Simulation summary

| formula | symmetry | case | functional | remark | surface energy [J/m²] |
|---|---|---|---|---|---|
| MgSi2O5 | Cmcm, orthorhombic | (001) surface, 4.8 Å slab | rigid-ion Morse (force field) | - | 1.11 |
| ScAlN2 | P3m1 | (11-20) surface, 6.6 Å film | DFT-PBEsol | - | 1.62 |
| Rh3Sn4 | C2/m, monoclinic | (100) surface, 6.3 Å slab | r2SCAN+rVV10 | doubtful: it includes the strain energy of another functional's geometry | 1.79 |
| Y5CN4 | R-3m, rhombohedral | (11-20) surface, 3.4 Å slab | DFT-PBEsol | - | 1.72 |
| orthorhombic VIr | - | (100) surface, 5.8 Å slab | PET-OMat-S (machine-learned potential) | - | 2.80 |
| HgIn4As4Se | R3m, rhombohedral | (11-20) surface, 8.6 Å slab | TM | doubtful: it includes the strain energy of another functional's geometry | 0.46 |
| FeIr2 | C2/m, monoclinic | (001) surface, 12.1 Å slab | DFT-r2SCAN | not the ground state | 2.82 |
| Sc2Co3Si | P6_3/mmc, hexagonal | (10-10) surface, 4.3 Å slab | DFT-HSE06 | doubtful: it includes the strain energy of another functional's geometry | 1.16 |
| Mn3Au4 | I4/mmm, tetragonal | (110) surface, 4.7 Å slab | PET-OMat-S (machine-learned potential) | not the ground state | 0.81 |
| Hf2Ru | P4/mmm, tetragonal | (101) surface, 12.3 Å slab | PET-OMat-S (machine-learned potential) | - | 2.12 |
| AuCu2 | I4/mmm, tetragonal | (110) surface, 4.3 Å slab | HISS+SOC | doubtful: it includes the strain energy of another functional's geometry | 1.14 |
| MgPb2S3 | Immm, orthorhombic | (100) surface, 7.9 Å slab | DFT-r2SCAN | - | 0.49 |
| Pt2SnBi | P-6m2 | (11-20) surface, 4.2 Å film | AM05 | doubtful: it includes the strain energy of another functional's geometry | 0.75 |
| ThNiSi | I4_1md, tetragonal | (100) surface, 8.1 Å slab | r2SCAN+rVV10 | - | 1.98 |
| La2Sc2Bi2P | I4/mmm | (100) surface, 9.7 Å film | DFT-r2SCAN | - | 0.80 |
| Pd5Ni2 | I4/mmm, tetragonal | (100) surface, 6.7 Å slab | SevenNet-0 (machine-learned potential) | - | 1.53 |
| SrNiF4 | Cmc2_1, orthorhombic | (010) surface, 7.2 Å slab | r2SCAN+rVV10 | not the ground state; doubtful: it includes the strain energy of another functional's geometry | 0.53 |
| Sr2Cu2HfSe5 | C2/m, monoclinic | (010) surface, 4.0 Å slab | PET-OMat-S (machine-learned potential) | - | 0.32 |
| HfTi2Si2 | P4/mbm, tetragonal | (101) surface, 10.5 Å slab | DFT-PBEsol | - | 2.55 |
| MnFe2Pt8 | C2/m, monoclinic | (100) surface, 13.3 Å slab | DFT (LDA) | doubtful: it includes the strain energy of another functional's geometry | 2.71 |
| ordered Mg0.25Cd0.75Se0.25Te0.75 | P3m1, trigonal | (11-20) surface, 9.0 Å slab | DFT-r2SCAN | - | 0.26 |
| Ba2MgAu | R3m, rhombohedral | (11-20) surface, 9.5 Å slab | vdW-DF-C09 | doubtful: it includes the strain energy of another functional's geometry | 0.70 |
| PdCuSn2 | P-3m1, trigonal | (11-20) surface, 6.1 Å slab | DFT-r2SCAN | - | 0.99 |
| YTiNbIr2 | I-4m2, tetragonal | (100) surface, 8.6 Å slab | DFT-HSE06 | doubtful: it includes the strain energy of another functional's geometry | 2.09 |